At the r2SCAN level, CoLi2OSe [Pmc21] shows a largest atomic moment of 2.27 μB, a magnetisation of 0.00 T and a lead of parallel spins over the best other order of -72.3 meV per magnetic atom.

At the r2SCAN+U level, FeNiCsF6 [P-4m2] shows a computed band gap of 1.6 eV.